With GGA-PBEsol, we obtain for La3AgO6 (P2/m) (on the lattice of La3CuO6) an isotropic shear modulus μ (Hill approximation) of 57.25 GPa, a VRH Young's modulus of 151.9 GPa, a VRH Poisson's ratio of 0.327, an aggregate compressional wave velocity V<sub>P</sub> of 5.591 km/s and a speed of sound (shear waves, polycrystal) of 2.836 km/s. Calculations on Co4Ga3Ge (P4/mmm) with PET-OMat-S (machine-learned potential) yield an isotropic shear modulus μ (Hill approximation) of 46.01 GPa, a VRH Young's modulus of 126.1 GPa, an elastic constant C<sub>11</sub> of 196.5 GPa, an elastic constant C<sub>12</sub> of 142.3 GPa, an elastic constant C<sub>13</sub> of 147.3 GPa and an elastic constant C<sub>33</sub> of 186.8 GPa. Calculations on monoclinic InAl<sub>5</sub>P<sub>5</sub>Sb (Cm, #8) with GFN1-xTB (tight binding) yield an isotropic shear modulus μ (Hill approximation) of 31.21 GPa, a VRH Young's modulus of 81.56 GPa, a VRH Poisson's ratio of 0.307, a Vickers hardness predicted by an empirical model of 4.712 GPa, an aggregate compressional wave velocity V<sub>P</sub> of 5.892 km/s and a speed of sound (shear waves, polycrystal) of 3.110 km/s. Calculations on trigonal titanium yttrium nitride Ti<sub>6</sub>Y<sub>2</sub>N (P-3m1, #164) with GGA-PBEsol yield an isotropic shear modulus μ (Hill approximation) of 32.45 GPa, a VRH Young's modulus of 86.13 GPa, an elastic constant C<sub>11</sub> of 108.9 GPa, an elastic constant C<sub>12</sub> of 74.97 GPa, an elastic constant C<sub>13</sub> of 50.81 GPa and an elastic constant C<sub>33</sub> of 182.3 GPa. Calculations on trigonal Pd-Au-Al compound PdAuAl<sub>2</sub> (P-3m1, #164) (in the unit cell of PdAuIn<sub>2</sub>) with MACE-MPA-0 (machine-learned potential) yield an isotropic shear modulus μ (Hill approximation) of 9.25 GPa, a VRH Young's modulus of 24.81 GPa, an elastic constant C<sub>11</sub> of 38.36 GPa, an elastic constant C<sub>12</sub> of 9.88 GPa, an elastic constant C<sub>13</sub> of 7.28 GPa and an elastic constant C<sub>33</sub> of 140.5 GPa. Calculations on monoclinic Se<sub>2</sub>Br (C2/m, #12) (in the unit cell of Se<sub>2</sub>Cl) with r2SCAN+D3(BJ) yield an isotropic shear modulus μ (Hill approximation) of 15.31 GPa, a VRH Young's modulus of 40.56 GPa and a VRH Poisson's ratio of 0.324. With MACE-MPA-0+D3(BJ) (machine-learned potential), we obtain for trigonal hafnium platinum sulfide HfPt<sub>2</sub>S<sub>6</sub> (P-31m, #162) an isotropic shear modulus μ (Hill approximation) of 15.19 GPa, a VRH Young's modulus of 40.79 GPa, an elastic constant C<sub>11</sub> of 109.5 GPa, an elastic constant C<sub>12</sub> of 56.96 GPa, an elastic constant C<sub>13</sub> of 27.30 GPa and an elastic constant C<sub>33</sub> of 34.03 GPa. Calculations on monoclinic Sr-Ca-Pt compound Sr<sub>2</sub>Ca<sub>3</sub>Pt<sub>2</sub> (C2/m, #12) with PET-OMat-S (machine-learned potential) yield an isotropic shear modulus μ (Hill approximation) of 14.15 GPa, a VRH Young's modulus of 36.18 GPa, a VRH Poisson's ratio of 0.278, an aggregate compressional wave velocity V<sub>P</sub> of 2.991 km/s, a speed of sound (shear waves, polycrystal) of 1.659 km/s and a Debye temperature Θ<sub>D</sub> from the average sound velocity of 174.0 K. Calculations on tetragonal Hf-Ru-Li compound Hf<sub>4</sub>Ru<sub>5</sub>Li (P4/mmm, #123) (in the unit cell of Hf<sub>4</sub>Ru<sub>5</sub>Zn) with r²SCAN yield an isotropic shear modulus μ (Hill approximation) of 74.03 GPa, a VRH Young's modulus of 193.1 GPa, an elastic constant C<sub>11</sub> of 339.1 GPa, an elastic constant C<sub>12</sub> of 100.6 GPa, an elastic constant C<sub>13</sub> of 84.41 GPa and an elastic constant C<sub>33</sub> of 271.8 GPa. With PET-OMat-S (machine-learned potential), we obtain for tetragonal CrTa<sub>2</sub>CN<sub>2</sub> (I4/mmm, #139) an isotropic shear modulus μ (Hill approximation) of 86.62 GPa, a VRH Young's modulus of 232.8 GPa, an elastic constant C<sub>11</sub> of 420.9 GPa, an elastic constant C<sub>12</sub> of 218.3 GPa, an elastic constant C<sub>13</sub> of 192.8 GPa and an elastic constant C<sub>33</sub> of 267.8 GPa. With MACE-MPA-0 (machine-learned potential), we obtain for rhombohedral lanthanum oxide La<sub>3</sub>O (R-3c, #167) an isotropic shear modulus μ (Hill approximation) of 18.82 GPa, a VRH Young's modulus of 49.81 GPa, an elastic constant C<sub>11</sub> of 78.20 GPa, an elastic constant C<sub>12</sub> of 43.91 GPa, an elastic constant C<sub>13</sub> of 24.91 GPa and an elastic constant C<sub>33</sub> of 80.57 GPa. Calculations on tetragonal V<sub>2</sub>Mn<sub>4</sub>GeSi (P4/mmm, #123) with PET-OMat-S (machine-learned potential) yield an isotropic shear modulus μ (Hill approximation) of 94.79 GPa, a VRH Young's modulus of 244.1 GPa, an elastic constant C<sub>11</sub> of 310.1 GPa, an elastic constant C<sub>12</sub> of 110.8 GPa, an elastic constant C<sub>13</sub> of 129.9 GPa and an elastic constant C<sub>33</sub> of 371.8 GPa. With r2SCAN+rVV10, we obtain for rock-salt GeSe (Fm-3m, #225) (at 2 GPa) an isotropic shear modulus μ (Hill approximation) of 53.73 GPa, a VRH Young's modulus of 129.5 GPa, an elastic constant C<sub>11</sub> of 205.8 GPa, an elastic constant C<sub>12</sub> of 7.05 GPa, an elastic constant C<sub>44</sub> of 34.68 GPa and a VRH Poisson's ratio of 0.205. With PET-MAD-S 1.6 (machine-learned potential), we obtain for triclinic V-Ga compound V<sub>2</sub>Ga<sub>3</sub> (P-1, #2) an isotropic shear modulus μ (Hill approximation) of 62.75 GPa, a VRH Young's modulus of 160.7 GPa, a VRH Poisson's ratio of 0.281, an aggregate compressional wave velocity V<sub>P</sub> of 5.329 km/s, a speed of sound (shear waves, polycrystal) of 2.942 km/s and a Debye temperature Θ<sub>D</sub> from the average sound velocity of 402.6 K. With MACE-MPA-0 (machine-learned potential), we obtain for orthorhombic Ti-Ni compound Ti<sub>3</sub>Ni<sub>5</sub> (Cmmm, #65) (remark: doubtful: it relaxed to a cell whose proportions differ from the given one's by over 8%) an isotropic shear modulus μ (Hill approximation) of 40.35 GPa, a VRH Young's modulus of 111.2 GPa, a VRH Poisson's ratio of 0.378, an aggregate compressional wave velocity V<sub>P</sub> of 5.362 km/s, a speed of sound (shear waves, polycrystal) of 2.375 km/s and a Debye temperature Θ<sub>D</sub> from the average sound velocity of 342.2 K. With SevenNet-0 (machine-learned potential), we obtain for monoclinic Pt-Ni compound Pt<sub>5</sub>Ni<sub>7</sub> (Cm, #8) an isotropic shear modulus μ (Hill approximation) of 58.84 GPa, a VRH Young's modulus of 162.0 GPa, a VRH Poisson's ratio of 0.376, an aggregate compressional wave velocity V<sub>P</sub> of 4.473 km/s, a speed of sound (shear waves, polycrystal) of 1.992 km/s and a Debye temperature Θ<sub>D</sub> from the average sound velocity of 285.0 K.